Simulation summary

| Formula | Symmetry | observed | Theory | Formation enthalpy [eV atom⁻¹] |
|---|---|---|---|---|
| rhombohedral CaSnTe2 | R-3m, rhombohedral | - | r2SCAN+rVV10 | -1.1 |
| tetragonal LiAlOS | P4/nmm, tetragonal | - | r2SCAN | -2.1 |
| TlC2O2 | C2/m | - | r2SCAN+rVV10 | -0.7 |
| orthorhombic TlCuThTeSe2 | Cmcm, orthorhombic | - | r2SCAN+rVV10 | -1.1 |
| tetragonal LaYFe4B4 | P4/mmm, tetragonal | - | PBE | -0.4 |
| monoclinic PbTeO3 | P2_1/m, monoclinic | - | rev-vdW-DF2 | -1.2 |
| hexagonal HfAuAl | P6_3/mmc, hexagonal | - | r2SCAN+rVV10 | -0.6 |
| triclinic Bi2AlSe2BrCl4 | P-1, triclinic | - | r2SCAN+rVV10 | -1.2 |
| rhombohedral BaCdTi2O6 | R3, rhombohedral | - | r2SCANh | -2.9 |
| hexagonal ZrCuSi | P6_3/mmc, hexagonal | - | r2SCAN | -0.7 |
| cubic Mg2PdGa | F-43m, cubic | - | r2SCAN | -0.4 |
| monoclinic Hg2Ta2O7 | C2/c, monoclinic | - | r2SCAN | -2.1 |
| orthorhombic Na2BaPb | Pmmn, orthorhombic | - | r2SCAN | -0.4 |
| orthorhombic KSn3As3 | Pnma, orthorhombic | - | r2SCAN+rVV10 | -0.3 |
| cubic Hf3N4 | Fd-3m, cubic | - | r2SCAN | -1.9 |
| pyrite FeS2 | Pa-3, cubic | formation enthalpy -178.2 kJ/mol | PBEsol | -0.7 |
| triclinic NaI3Br3 | P1, triclinic | - | r2SCAN+rVV10 | -0.5 |
| cubic La3Ga | Pm-3m, cubic | - | PBEsol | -0.3 |
| rhombohedral Cd(OH)Br | R3m, rhombohedral | - | r2SCAN+rVV10 | -1.2 |
| cubic KAg3TiSe4 | P-43m, cubic | - | r2SCAN+rVV10 | -0.7 |
| monoclinic Cs2Lu2Sn3O10 | C2/m, monoclinic | - | r2SCAN | -2.4 |
| trigonal Mg3Ni2CuH3 | P-3m1, trigonal | - | r2SCAN | -0.2 |
| rhombohedral Au3AsSe3 | R3c, rhombohedral | - | r2SCAN+rVV10 | 0.0 |
| rhombohedral RbGa7 | R-3m, rhombohedral | - | r2SCAN+rVV10 | -0.1 |